| crystal | symmetry | system | method | formation energy [eV/atom] | measured |
|---|---|---|---|---|---|
| betaII-VLi$_3$O$_4$ | - | - | DFT (r2SCAN) | -2.55 | - |
| Co$_6$FeMn$_5$ | #65 | - | DFT (r2SCAN) | -0.14 | - |
| Hf$_3$Sc$_2$KB$_8$O$_2$ | #166 | - | DFT (r2SCAN) | -1.48 | - |
| NbLuSr$_2$O$_6$ double perovskite | - | - | DFT (r2SCAN) | -3.40 | - |
| LaBi11AuTa3O28 | P1 | - | hybrid DFT (HSE06) | -1.60 | - |
| Pt$_2$Si$_3$ | #194 | - | DFT (r2SCAN) | -0.54 | - |
| Cu$_3$Mg$_2$Ge | #194 | - | DFT (r2SCAN) | -0.21 | - |
| CuSe$_2$O$_6$ | #9 | - | r²SCAN+U+rVV10 | -0.72 | - |
| pseudobrookite-type TiSc$_2$O$_5$ | - | spin-restricted | DFT (r2SCAN) | -3.66 | - |
| ZrCuCsS$_3$ | #63 | - | DFT (r2SCAN) | -1.50 | - |
| Au$_8$Ta$_9$C$_6$ | #147 | - | DFT (r2SCAN) | -0.36 | - |
| YAl7N8 | Cm | - | DFT (r2SCAN) | -1.53 | - |
| Sn$_3$Zr$_9$C$_8$ | #166 | - | DFT (r2SCAN) | -0.80 | - |
| ordered AlAs$_{0.25}$P$_{0.75}$ | #156 | - | r²SCAN+rVV10 | -0.69 | - |
| Pr3CBr5 | C2/m | - | r²SCAN+rVV10 | -1.73 | - |
| Cd$_2$SiTe$_4$ | #82 | - | HSE06+D3 | -0.31 | - |
| Ti4N5 | Fmmm | - | DFT (r2SCAN) | -1.72 | - |
| orthorhombic CoTe$_2$ | - | - | DFT (r2SCAN) | -0.17 | formation enthalpy = -19.5 kcal/mol (measured at 603-723 K, corrected to 298 K with estimated heat capacity change, emf cell) |
| HfGd$_4$N$_5$ | #166 | - | DFT (r2SCAN) | -1.82 | - |
| Al$_5$Ag$_4$Cu$_4$Ni$_2$ | #139 | - | DFT (r2SCAN) | -0.27 | - |
| Tl4Y7UCl28 | P1 | - | r²SCAN+rVV10 | -2.39 | - |
| CaO | #194 | - | DFT (r2SCAN) | -3.12 | CaO (cubic, Fm-3m): formation enthalpy = -634.9 kJ/mol (298 K) |
| RePt3 | R-3m | - | r²SCAN+rVV10 | -0.09 | - |
| ScMg$_2$BiO$_6$ | #146 | - | DFT-PBEsol | -2.32 | - |